Calculated properties

Compound  Symmetry  Case  Method  Remark  Result
V2GaC MAX phase  -  -  PBEsol  -  density of states within about 0.4 eV of the Fermi energy 0.556 states/eV per atom
YClBr2  C2/m, No. 12  two-dimensional structure, 3-layer-thick film  rVV10  -  cleavage energy E_cl 0.2 J/m2
BSi2P(1 1 0) slab  I-42d, No. 122  d_slab = 15.8 Å  r²SCAN  doubtful  electron work function 4.9 eV
NaIn2BiI6  R3, No. 146  neutral missing In atom (site 1 of 2), 30 atoms per supercell, pure elements as reference  HSE06  -  energy of formation 1.2 eV
Nb3CN2  R32, No. 155  -  r2SCAN+rVV10  -  density of states within about 0.4 eV of the Fermi energy 0.349 states/eV per atom
Ba3Zn3Ga  P-1, No. 2  -  OFR2  -  density of states within about 0.4 eV of the Fermi energy 0.837 states/eV per atom
monoclinic GaTe  C2/m  Ni substituting for Ga (site 1 of 3), 1 in 18  rVV10  doubtful: the moment doesn't fit the electron count, so bands are partly filled on this k-mesh  computed occupied-unoccupied gap 0.000 eV
SrPdP(1 0 0) slab  I4_1md, No. 109  d_slab = 6.3 Å  HSE06  -  electron work function 3.6 eV
PbSnO3(11-20) slab  R-3, No. 148  d_slab = 8.2 Å  HSE06  -  E_surf 0.6 J/m2
α-Sn(3 1 1) slab  -  H-passivated thin film, t = 9.9 Å  r²SCAN  -  ionization energy 4.9 eV
Ta3Zn2N  P4_132, No. 213  -  r2SCAN+SOC  -  formation energy per atom -0.6 eV/atom
ZrInSb2  Amm2, No. 38  neutral H at an interstitial site, calculated in a cell of 24 atoms  BLYP  -  density of states within about 0.4 eV of the Fermi energy 0.355 states/eV per atom